* HfZr2N3 (I4/mmm, no. 139), (001) surface, 20.6 Å film: DFT-r2SCAN work function 2.02 eV
* CoCuAl2 (P4/mmm), (110) surface, 4.0 Å film: DFT-PBE work function 4.66 eV
* ThPd2Si2 (I4/mmm, no. 139), (100) surface, 8.4 Å film: DFT-r2SCAN work function 4.15 eV
* PtAgCuZn, (110) thin film, about 9 Å thick (on the ordered crystal's own axes), with Pd for the outermost Ag: DFT-r2SCAN work function 4.90 eV
* MnAu4 (I4/m, no. 87), (110) surface, 9.1 Å film: DFT-PBEsol work function 5.02 eV
* Nb2S5 (Pmmn), (010) surface, 7.5 Å film: DFT (LDA) work function 5.68 eV
* Ni2MnFe (P4/mmm, no. 123), (110) surface, 5.6 Å film: DFT (LDA) work function 4.49 eV
* Ti2HgSn (Pmmm, no. 47), (110) surface, 7.3 Å film: DFT-PBEsol work function 4.28 eV
* TaGeSi (Fdd2, no. 43), (010) surface, 10.9 Å film: DFT (LDA) work function 4.59 eV
* VO2 (Pnma, no. 62), (010) surface, 5.8 Å film: DFT-PBE (remark: doubtful) work function 4.83 eV [experimental value: VO2 (P21/c): work function = 4.81 eV]
* AlVC2 (P6_3mc, no. 186), (10-10) surface, 11.4 Å film: DFT-PBEsol (remark: doubtful) work function 5.19 eV
* ZrMoN2 (P-6m2, no. 187), (11-20) surface, 4.5 Å film: DFT-PBE work function 3.49 eV
* PdNiSi2 (Pmn2_1, no. 31), (100) surface, 8.5 Å film: DFT-PBEsol work function 4.77 eV
* ZrTiSe4 (P2/m, no. 10), atomically thin sheet, 2 layers: PBE+D2 work function 5.34 eV
* rock-salt ScN (Fm-3m), (001) surface, 13.4 Å film: DFT-PBEsol work function 3.59 eV
* HfTiSi2 (Pmc21), (010) surface, 5.1 Å film: vdW-DF-cx work function 3.94 eV
* Na3Pb2 (C2/m, no. 12), (110) surface, 10.1 Å film: DFT-PBE work function 2.41 eV
* HfZrC2 (Pmmn, no. 59), (010) surface, 9.3 Å film: DFT-PBE work function 4.00 eV
* Sc3Al, (111) film, about 10 Å thick, with Ni for the outermost Sc: DFT-PBE work function 4.34 eV
* EuGe2-type CaSi2, (11-20) surface, 7.7 Å film: DFT-PBEsol work function 3.91 eV
* O3-NaCoO2 (R-3m, no. 166), (11-20) surface, 7.2 Å film: DFT-PBEsol work function 3.34 eV
* HfMoN2 (P-6m2, no. 187), (11-20) surface, 8.8 Å film: AM05 work function 3.97 eV
* InGaTe2 (R-3m, no. 166), (11-20) surface, 6.3 Å film: DFT-PBEsol work function 4.36 eV
* AgAl (P-6m2, no. 187), (11-20) surface, 8.8 Å film: DFT-PBE work function 4.11 eV